According to DFT (PBEsol), In4Se3S in Pm (remark: doubtful) has a mean electronic dielectric constant ε∞ of 13.36 and a directionally averaged long-wavelength refractive index of 3.655. According to DFT (PBE), BaSe2 in C2/c (remark: doubtful) has a mean electronic dielectric constant ε∞ of 8.410 and a directionally averaged long-wavelength refractive index of 2.900. According to DFT (PBEsol), YLuO3 in C2/m has a mean electronic dielectric constant ε∞ of 4.564 and a directionally averaged long-wavelength refractive index of 2.136. At the DFT (PBE) level, BaSr2Sn3O9 in P-3m1 (remark: doubtful) shows a mean electronic dielectric constant ε∞ of 4.653 and a directionally averaged long-wavelength refractive index of 2.157. According to DFT (PBE), BeCdSn2P4 in I-4 (remark: doubtful) has a mean electronic dielectric constant ε∞ of 12.19 and a directionally averaged long-wavelength refractive index of 3.491. At the DFT (PBEsol) level, α-Na2MoO4 shows a mean electronic dielectric constant ε∞ of 2.935, a directionally averaged long-wavelength refractive index of 1.713 and a double refraction (ne − no) of 0.000. As measured, it has a refractive index of 1.714. According to DFT (PBE), HfPbSi4N8 in P1 (remark: doubtful) has a mean electronic dielectric constant ε∞ of 7.351. At the DFT (PBEsol) level, α-quartz SiO2 in P3_221 shows a mean electronic dielectric constant ε∞ of 2.482, a directionally averaged long-wavelength refractive index of 1.575 and a double refraction (ne − no) of 0.010. As measured, it has an electronic permittivity of 2.4 (α-quartz), a refractive index of 1.544 (quartz, optical frequencies) and a size of the birefringence of 0.009 (quartz, amethyst quartz). According to DFT (PBEsol), KNaTaNbO6 in Pmmm has a mean electronic dielectric constant ε∞ of 5.846 and a directionally averaged long-wavelength refractive index of 2.418. At the DFT (PBEsol) level, RbLiO in Pnma shows a mean electronic dielectric constant ε∞ of 3.241 and a directionally averaged long-wavelength refractive index of 1.800. At the DFT (PBEsol) level, Zn3CdTe4 in P-43m (remark: doubtful) shows a mean electronic dielectric constant ε∞ of 9.255 and a directionally averaged long-wavelength refractive index of 3.042. At the DFT (PBEsol) level, Na4SiGeO6 in Cm shows a mean electronic dielectric constant ε∞ of 2.586 and a directionally averaged long-wavelength refractive index of 1.608. At the DFT (PBEsol) level, rutile HfO2 shows a mean electronic dielectric constant ε∞ of 4.724, a directionally averaged long-wavelength refractive index of 2.173 and a double refraction (ne − no) of 0.134. Experimentally, HfO2 (phase not stated) has an electronic permittivity of 4 (refractive index squared) and a refractive index of 1.95 (infrared). According to DFT (PBE), chalcopyrite CuAlS2 in I-42d has a mean electronic dielectric constant ε∞ of 6.684 and a directionally averaged long-wavelength refractive index of 2.585. In experiments on CuAlS2 (I-42d), the refractive index is 2.4 (chalcopyrite). According to DFT (PBE), Zn3CdTe2Se2 in Fmm2 (remark: doubtful) has a mean electronic dielectric constant ε∞ of 9.010 and a directionally averaged long-wavelength refractive index of 3.002. At the DFT (PBE) level, K2NaLiAu4S4 in Imm2 shows a mean electronic dielectric constant ε∞ of 4.664 and a directionally averaged long-wavelength refractive index of 2.160. At the DFT (PBEsol) level, Cs3CuS in P63/mmc shows a mean electronic dielectric constant ε∞ of 4.296. At the DFT (PBE) level, chalcopyrite ZnGeP2 in I-42d (remark: doubtful) shows a mean electronic dielectric constant ε∞ of 12.23 and a directionally averaged long-wavelength refractive index of 3.497. Experiment gives ZnGeP2 (I-42d) an electronic permittivity of 10.07 (chalcopyrite) and a refractive index of 3.14 (at 2300 nm). According to DFT (PBEsol), CsRb3Cl4 in Pm-3m has a mean electronic dielectric constant ε∞ of 2.420, a directionally averaged long-wavelength refractive index of 1.556 and a double refraction (ne − no) of 0.000. At the DFT (PBE) level, CdPdO2 in Pmna (remark: doubtful) shows a mean electronic dielectric constant ε∞ of 8.960 and a directionally averaged long-wavelength refractive index of 2.993. At the DFT (PBEsol) level, CsRbMg2Br3I3 in P-6m2 shows a mean electronic dielectric constant ε∞ of 3.412, a directionally averaged long-wavelength refractive index of 1.847 and a double refraction (ne − no) of -0.008. At the DFT (LDA) level, ScAlN2 in Pmmn (remark: doubtful) shows a mean electronic dielectric constant ε∞ of 8.058. According to DFT (PBEsol), Mg4TeSSe2 in I-42m has a mean electronic dielectric constant ε∞ of 4.890, a directionally averaged long-wavelength refractive index of 2.211 and a double refraction (ne − no) of 0.007. At the DFT (PBEsol) level, BPS3O in P1 shows a mean electronic dielectric constant ε∞ of 5.581 and a directionally averaged long-wavelength refractive index of 2.362.